DFT results

Task: estimate the r2SCAN+rVV10 result for SrMnBi2 (space group I4/mmm).
Answer: average imaginary part of the interband relative permittivity (800–2500 nm) 6.2

Task: estimate the r2SCAN result for Ba2Mg3In4Al (space group P-4m2).
Answer: average imaginary part of the interband relative permittivity (800–2500 nm) 24

Task: estimate the r2SCAN result for Ta7W (space group R-3m).
Answer: average imaginary part of the interband relative permittivity (800–2500 nm) 12

Task: estimate the r2SCAN result for Sr2Ga2Si (space group C2/m).
Answer: average imaginary part of the interband relative permittivity (800–2500 nm) 17

Task: estimate the r2SCAN result for Nb4As3 (space group Cmcm).
Answer: average imaginary part of the interband relative permittivity (800–2500 nm) 45

Q: What does r2SCAN give for Y3Rh2Si4 (space group C2/m)?
A: The average imaginary part of the interband relative permittivity (800–2500 nm) is 29.

Q: What does r2SCAN give for PtAuSb (space group C2/m)?
A: The average imaginary part of the interband relative permittivity (800–2500 nm) is 53.

Q: What does r2SCAN give for Sc4MgIr2Zn (space group R-3m)?
A: The average imaginary part of the interband relative permittivity (800–2500 nm) is 26.

Q: What does r2SCAN give for Ni2Al2Si (space group P-3m1)?
A: The average imaginary part of the interband relative permittivity (800–2500 nm) is 12.

Q: What does r2SCAN give for BaRh2P2 (space group C2/c)?
A: The average imaginary part of the interband relative permittivity (800–2500 nm) is 27.

Task: estimate the r2SCAN result for Ta2NiPt (space group P4mm).
Answer: average imaginary part of the interband relative permittivity (800–2500 nm) 27

Task: estimate the r2SCAN result for Hf6RhBi2 (space group P-62m).
Answer: average imaginary part of the interband relative permittivity (800–2500 nm) 30

Q: What does r2SCAN give for Sr3Pd2Cu4 (space group C2/m)?
A: The average imaginary part of the interband relative permittivity (800–2500 nm) is 11.

Q: What does r2SCAN give for Co5Pt (space group Cmmm)?
A: The average imaginary part of the interband relative permittivity (800–2500 nm) is 50.

Task: estimate the r2SCAN result for PrCoAl4 (space group Pmma).
Answer: average imaginary part of the interband relative permittivity (800–2500 nm) 33

Q: What does r2SCAN+rVV10 give for Y8As3PSe3 (space group R-3m)?
A: The average imaginary part of the interband relative permittivity (800–2500 nm) is 16.

Task: estimate the r2SCAN result for TiGeSi (space group Fdd2).
Answer: average imaginary part of the interband relative permittivity (800–2500 nm) 26

Task: estimate the r2SCAN result for Lu7Te (space group Cmcm).
Answer: average imaginary part of the interband relative permittivity (800–2500 nm) 25

Q: What does r2SCAN give for LaFeGeN (space group P4/nmm)?
A: The average imaginary part of the interband relative permittivity (800–2500 nm) is 8.5.

Q: What does r2SCAN give for CaTiIr2Si (space group I-4m2)?
A: The average imaginary part of the interband relative permittivity (800–2500 nm) is 24.

Q: What does r2SCAN give for CaPdSn2 (space group Cmcm)?
A: The average imaginary part of the interband relative permittivity (800–2500 nm) is 22.

Task: estimate the r2SCAN result for Cr2CAs (space group P63/mmc).
Answer: average imaginary part of the interband relative permittivity (800–2500 nm) 28

Q: What does r2SCAN give for YbHgPb (space group P63/mmc)?
A: The average imaginary part of the interband relative permittivity (800–2500 nm) is 44.

Task: estimate the r2SCAN result for Pd4Ag3 (space group I4/mmm).
Answer: average imaginary part of the interband relative permittivity (800–2500 nm) 32

Task: estimate the r2SCAN result for YSc3Ru2 (space group P4/mmm).
Answer: average imaginary part of the interband relative permittivity (800–2500 nm) 34

Q: What does r2SCAN give for Ag8Zn (space group I4/mmm)?
A: The average imaginary part of the interband relative permittivity (800–2500 nm) is 14.

Q: What does r2SCAN give for Sc4Ru3Ir (space group I4/mmm)?
A: The average imaginary part of the interband relative permittivity (800–2500 nm) is 9.0.

Task: estimate the r2SCAN result for La3Ni8Al (space group R3m).
Answer: average imaginary part of the interband relative permittivity (800–2500 nm) 43

Q: What does r2SCAN+rVV10 give for Sr3Pd2Bi4 (space group C2/m)?
A: The average imaginary part of the interband relative permittivity (800–2500 nm) is 15.

Task: estimate the r2SCAN result for Ta4InAlC2 (space group P-6m2).
Answer: average imaginary part of the interband relative permittivity (800–2500 nm) 23

Q: What does r2SCAN+rVV10 give for Ba2NiPt (space group R3m)?
A: The average imaginary part of the interband relative permittivity (800–2500 nm) is 19.

Q: What does r2SCAN give for Zr5AgGe3 (space group P63/mcm)?
A: The average imaginary part of the interband relative permittivity (800–2500 nm) is 34.